DFT results

When the N_i–P_Ru defect pair in Ru in P6$_{3}$/mmc (96-atom host supercell) is calculated with PBEsol on rescaled r2SCAN geometries (remark: not checked against measurements; the interaction reaches far, so further shells and periodic images may matter; only an order of magnitude, with no vibrational entropy), the log₁₀ K$_{pair}$ at 100 °C (dilute-limit equilibrium ratio of pair concentration to the product of isolated-solute concentrations, all per host atom) is 14.2 and the log₁₀ K$_{pair}$ at 400 °C (dilute-limit equilibrium ratio of pair concentration to the product of isolated-solute concentrations, all per host atom) is 8.0.
We ran RPBE on rescaled r2SCAN geometries on the substitutional-interstitial Mo-N pair (Mo on the Al site) in Al in Fm-3m (108-atom host supercell) (remark: not checked against measurements; the interaction reaches far, so further shells and periodic images may matter; may not be converged with the k-mesh; only an order of magnitude, with no vibrational entropy) and found that its log₁₀ K$_{pair}$ at 100 °C (dilute-limit equilibrium ratio of pair concentration to the product of isolated-solute concentrations, all per host atom) is 2.4 and its log₁₀ K$_{pair}$ at 400 °C (dilute-limit equilibrium ratio of pair concentration to the product of isolated-solute concentrations, all per host atom) is 1.8.